{"compound": "cubic BaNiSn (110) surface", "space_group": "P2_13, #198", "system": "9.7 Å thick film", "method": "SG4", "work function [eV]": 2.39}
{"compound": "tetragonal V5Mo3 (110) surface", "space_group": "P4/mmm, #123", "system": "4.3 Å thick film", "method": "r2SCAN+rVV10", "work function [eV]": 4.67}
{"compound": "tetragonal WMoSi2 (110) surface", "space_group": "P4mm, #99", "system": "6.7 Å thick film", "method": "r²SCAN", "work function [eV]": 4.50}
{"compound": "tetragonal UNi2As2 (100) surface", "space_group": "P4/nmm, #129", "system": "4.1 Å thick film", "method": "PBEsol+SOC", "remark": "doubtful", "work function [eV]": 4.47}
{"compound": "tetragonal TaRh2 (101) surface", "space_group": "I4_1/amd, #141", "system": "7.6 Å thick film", "method": "EV93", "work function [eV]": 3.75}
{"compound": "tetragonal Sc2As (100) surface", "space_group": "P4/nmm, #129", "system": "11.8 Å thick film", "method": "HSE", "work function [eV]": 3.45}
{"compound": "TiV2Se6", "system": "Fe substitutional on vanadium (Fe_V) in a sheet, 1 out of 6", "method": "r²SCAN", "remark": "doubtful", "work function [eV]": 5.23}
{"compound": "SrAu2AgGe", "system": "slab cut parallel to the (010) plane, approximately 9 Å in thickness, {100}-oriented in the parent tetragonal frame, silicon in place of the outermost germanium", "method": "r²SCAN", "work function [eV]": 3.56}
{"compound": "tetragonal MnFeSn4 (100) surface", "space_group": "I422, #97", "system": "6.5 Å thick film", "method": "HSE", "remark": "doubtful", "work function [eV]": 4.19}
{"compound": "monoclinic Sr2Pd2In3 (001) surface", "space_group": "C2/m, #12", "system": "20.9 Å thick film", "method": "GGA-PBEsol", "work function [eV]": 3.70}
{"compound": "monoclinic W4MoSi10 (100) surface", "space_group": "C2/m, #12", "system": "8.3 Å thick film", "method": "HSE", "work function [eV]": 4.49}
{"compound": "orthorhombic TiTa6W5 (001) surface", "space_group": "Immm, #71", "system": "13.6 Å thick film", "method": "HSE", "work function [eV]": 4.94}
{"compound": "hexagonal ZrPdAg (11-20) surface", "space_group": "P6_3/mmc, #194", "system": "7.1 Å thick film", "method": "HSE03", "work function [eV]": 3.83}
{"compound": "monoclinic Mo2N3 (010) surface", "space_group": "Cm, #8", "system": "8.5 Å thick film", "method": "vdW-DF2", "work function [eV]": 4.74}
{"compound": "SrPd2Si2", "system": "slab cut parallel to the (100) plane, film thickness ~8 Å", "method": "GGA-PBEsol", "work function [eV]": 3.85}
{"compound": "rhombohedral FeIr2Pd (11-20) surface", "space_group": "R3m, #160", "system": "4.0 Å thick film", "method": "GGA-PBEsol", "work function [eV]": 4.74}
{"compound": "tetragonal MoCu (101) surface", "space_group": "P4/mmm, #123", "system": "8.7 Å thick film", "method": "DFT-LDA", "work function [eV]": 5.41}
{"compound": "orthorhombic Ti2NbIn (001) surface", "space_group": "Cmcm, #63", "system": "4.7 Å thick film", "method": "r²SCAN", "remark": "doubtful: the cells may differ in a second way, such as a distortion that only some of them made, so their differences needn't come from the stated change", "work function [eV]": 4.40}
{"compound": "Y5SnS4", "space_group": "I4/m", "system": "(110) surface, 12.5 Å film", "method": "r2SCAN+D3(BJ)-ATM", "work function [eV]": 2.14}
{"compound": "hexagonal Hf3Pt2NiAl3 (10-10) surface", "space_group": "P-62m, #189", "system": "18.3 Å thick film", "method": "GGA-PBEsol", "work function [eV]": 4.12}
{"compound": "cubic Pt3In8Ga (111) surface", "space_group": "Pm-3m, #221", "system": "7.4 Å thick film", "method": "r2SCAN+SOC", "work function [eV]": 4.24}
{"compound": "Ga2PSb", "system": "slab cut parallel to the (010) plane, film thickness ca. 7 Å, Miller–Bravais indices {11-20} in the hexagonal parent, Al substitution at the outermost Ga positions", "method": "r²SCAN", "work function [eV]": 4.60}
{"compound": "tetragonal Ru2Co3Al5 (110) surface", "space_group": "P4/mmm, #123", "system": "8.2 Å thick film", "method": "mTASK", "work function [eV]": 4.25}
{"compound": "monoclinic Pd5Se4 (100) surface", "space_group": "P2_1/c, #14", "system": "12.9 Å thick film", "method": "GGA-PBEsol", "work function [eV]": 5.24}
{"compound": "C49 TiSi2 (110) surface", "space_group": "Cmcm, #63", "system": "17.0 Å thick film", "method": "r²SCAN", "work function [eV]": 3.36, "experimental value": "TiSi2 (Fddd): work function 4 eV"}
{"compound": "cubic Pd2AuZn (110) surface", "space_group": "Fm-3m, #225", "system": "6.6 Å thick film", "method": "WC", "work function [eV]": 5.00}
{"compound": "InSiTe3", "system": "neutral missing In atom (v_In) in a sheet, 30-atom host supercell", "method": "GGA-PBEsol", "remark": "doubtful", "work function [eV]": 5.38}
{"compound": "monoclinic TaTi2Sn2Se10", "space_group": "C2/m, #12", "system": "free-standing 2D crystal, 2 monolayers", "method": "r2SCAN+D3(BJ)", "work function [eV]": 5.50}
{"compound": "monoclinic Zr2SeTe3", "space_group": "Pm, #6", "system": "free-standing 2D crystal, number of layers: 1", "method": "r²SCAN", "work function [eV]": 4.94}
{"compound": "tetragonal Ba2NiO4 (001) surface", "space_group": "I4/mmm, #139", "system": "12.9 Å thick film", "method": "r2SCAN+rVV10", "work function [eV]": 3.19}
{"compound": "tetragonal TiNbC2 (110) surface", "space_group": "P4/mmm, #123", "system": "4.4 Å thick film", "method": "r²SCAN", "remark": "doubtful", "work function [eV]": 3.49}
{"compound": "tetragonal Ba2Y2Bi2S (100) surface", "space_group": "I4/mmm, #139", "system": "5.2 Å thick film", "method": "HSE", "work function [eV]": 2.40}